DFT results

[DFT (r2SCAN)] ordered Hf0.5Zr0.5O2 (space group Pc), pair made of Mg at the Hf position and C at the O position (MgHf–CO), polar orthorhombic phase, Hf and Zr in alternate (001) planes, charge +2, at a 3-fold site of O, C1 symmetry, local vibrational mode: the 3rd highest of 3 (remark: its lab check passed, but had no case like this; may lie within the host's longitudinal optical band): ν_harm = 810 cm⁻¹, harmonic vibrational wavenumber after ¹²C → ¹³C isotopic substitution of the defect's C = 805 cm⁻¹
[DFT (PBEsol)] bare Si(100), with buckled dimers (p(2×2)), band of the skeletal bend at N bonded to two C and Si (mixed with the motion of the slab's own bonds; the higher in wavenumber of 2 such; one mode per cell) at the reacting site after the step Hf(NEtMe)4 → Hf(NEtMe)3* + NEtMe*, 1.2 nm² cell (remark: the product may have lower forms; less sure, as it couples to atoms that were held): ν̃_harm = 422 cm⁻¹
[DFT (PBEsol)] (0001)-oriented α-Al2O3 with a hydroxylated surface (15.3 bridging OH sites/nm²), band of the antisymmetric C-H stretch of CH3 bonded to Si (6 modes per cell) at the reacting site after the step O-H* + SiMe3(NMe2) → O-SiMe3* + HNMe2, A_cell = 1.4 nm² (remark: such values missed their lab check in r2SCAN+rVV10; the product may have lower forms): ω_harm (intensity-weighted mean) = 3028 cm⁻¹
[RPBE at r²SCAN's lattice] monoclinic HfO2 (space group P21/c), Nb on Hf's site next to interstitial H, charge 0, C1 symmetry, local vibrational mode: the highest of 3, mainly a stretch of Nb-H: ν_harm = 1859 cm⁻¹
[DFT (PBEsol)] α-cristobalite SiO2(101) with 4.9 single silanols per nm², band of the bend of OH bonded to Si (mixed with the motion of the slab's own bonds; the 3rd highest in wavenumber of 3 such; one mode per cell) at the reacting site after the step O-H* + HfCp(NMe2)3 → O-Hf(C5H5)(NMe2)2* + HNMe2, 1.6 nm² cell (remark: such values missed their lab check in r2SCAN+rVV10; the product may have lower forms): ν̃_harm = 978 cm⁻¹
[PBEsol at r²SCAN's lattice] Si2N2O (disilicon dinitride oxide) (space group Cmc2_1), pair made of an O vacancy and a N-on-O antisite defect (VO–NO), charge +1, Cs symmetry, local vibrational mode: the highest of 2, an asymmetric Si-N-Si stretch (remark: its lab check passed, but had no case like this; the structure may be metastable in r2SCAN): ν_harm = 1312 cm⁻¹
[rev-vdW-DF2] (-111) facet of monoclinic ZrO2 hydroxylated to 4.5 bridging OH sites per nm², band of the bend of OH bonded to two Zr (the lower in wavenumber of 2 such; 3 modes per cell), A_cell = 1.3 nm² (remark: such values missed their lab check in r2SCAN+rVV10): ω_harm (intensity-weighted mean) = 700 cm⁻¹
[DFT (PBEsol)] AlN(0001), with NH2 on three in four of the top Al atoms and NH3 on the rest, band of the antisymmetric N-H stretch of hydrogen-bonded NH3 bonded to Al (3 modes per cell), 1.0 nm² cell (remark: the slab has an unscreened polarization field): ω_harm (intensity-weighted mean) = 3155 cm⁻¹